Simulation summary

Q: What does r2SCAN+rVV10//rev-vdW-DF2 give for AlH3Br* → AlH2Br* + H* on the Al-terminated Al3Ta(110) surface (remark: this method puts whole depositions too far uphill)?
A: The reaction energy at infinite separation of the adsorbed species is 0.12 eV.

Task: estimate the rev-vdW-DF2//r2SCAN+rVV10 result for the reaction Ru(EtCp)(NC4H4) → RuC11H13N(H)* (in which the surface's O-H bond parts, with what it took from the surface in brackets; Ru(EtCp)(NC4H4) = (ethylcyclopentadienyl)(pyrrolyl)ruthenium) on amorphous Ta2O5 with 4.7 OH per nm² (1.27 nm² cell) (remark: not checked against measurements; one patch of a glass that a learned potential made; the path is probably at a poor site; the slab has a lower form).
Answer: energy change of reaction from isolated reactants to adsorbed products -1.61 eV

Task: estimate the r2SCAN+rVV10 result for the reaction O-H* + RuCpEt(CO)2 → O-RuEt(CO)2* + CpH (RuCpEt(CO)2 = dicarbonyl(cyclopentadienyl)(ethyl)ruthenium) at a full inhibitor layer of (dimethylamino)trimethylsilane (bound by SiMe3(NMe2) + H* → SiC3H9* + C2H7N; 2.8 per nm²) on amorphous SiO2 with 4.1 OH per nm² (1.45 nm² cell) (remark: not checked against measurements; one patch of a glass that a learned potential made; the slab has a lower form).
Answer: energy change of reaction from isolated reactants to adsorbed products 2.11 eV

Q: What does optB88-vdW//rev-vdW-DF2 give for the reaction CO* → C* + O* on Ru(0001) precovered with 11.8 O per nm² (1.02 nm² cell) (remark: not checked against measurements)?
A: The reaction energy at infinite separation of the adsorbed species is 2.33 eV.

Q: What does r2SCAN+rVV10 give for the reaction SiCl3* → SiCl2* + Cl* (decomposition of an adsorbed fragment; the group's Cl moves to a surface Ge atom that is two bonds from its site, and its Si atom bonds to a surface Ge atom that is two bonds from its site) at the two atoms of one dimer (Ge-SiCl3 and Ge-Cl) on Ge-terminated Si(001)-(2×1), clean apart from the reaction site, with Ge as the top atomic layer (cell cross-section 2.36 nm² parallel to the surface) (remark: not checked against measurements)?
A: The reaction energy for forming the product at the most favorable site found is 0.01 eV.

Task: estimate the rev-vdW-DF2 result for BOC(CH3)(CHC(CH3)(O))_ad → acac_ad + B_ad on copper (111) (acac: acetylacetonate) (remark: not checked against measurements).
Answer: reaction energy at infinite separation of the adsorbed species 1.75 eV

Task: estimate the HSE06-D3(BJ)//r2SCAN+rVV10 result for the reaction AcOH → OAc* + H* (by O-H scission, opening one of the surface's Si-Si bonds; AcOH = acetic acid) on Si(100)-(2×1) with two H per dimer, one on each dimer atom (cell footprint 1.18 nm²) (remark: not checked against measurements).
Answer: energy change of reaction from isolated reactants to adsorbed products -0.68 eV

Task: estimate the r2SCAN+rVV10//rev-vdW-DF2 result for the reaction HCOOH* → COOH* + H* on Mo(110) precovered with 5.3 Br per nm² (1.12 nm² cell) (remark: not checked against measurements; the layer rearranges into a higher form than its reference, and a lower one may exist).
Answer: reaction energy at infinite separation of the adsorbed species -0.68 eV

Task: estimate the r2SCAN+rVV10//rev-vdW-DF2 result for the reaction Hacac* → acac* + H* on Al/Sc-terminated Al3Sc(111) (Hacac: acetylacetone (enol), acac: acetylacetonate) (remark: not checked against measurements).
Answer: reaction energy at infinite separation of the adsorbed species -1.23 eV

Task: estimate the r2SCAN+rVV10//rev-vdW-DF2 result for Co(CH2CHCH2)(CO)(ads) → Co(CO)(ads) + CH2CHCH2(ads) on mixed-terminated (Al/Co) CoAl(110) (remark: this method puts whole depositions too far uphill; the energy of spin polarization is rev-vdW-DF2's; the slab's lower magnetic state isn't used).
Answer: reaction energy at infinite separation of the adsorbed species 0.48 eV

Q: What does optB88-vdW//rev-vdW-DF2 give for the surface reaction SiH2N(C(CH3)(NCH3))(CH3)(ads) → Me-amd(ads) + SiH2(ads) on RhSi(011) (MnP structure, Si termination, b < a < c) (Me-amd: N,N'-dimethylacetamidinate) (remark: not checked against measurements)?
A: The reaction energy at infinite separation of the adsorbed species is 0.06 eV.

Q: What does optB88-vdW//rev-vdW-DF2 give for the bond scission of adsorbed BH2N(CH3)2 that gives BHN(CH3)2* and H* on tungsten (110) (remark: not checked against measurements)?
A: The reaction energy at infinite separation of the adsorbed species is 0.03 eV.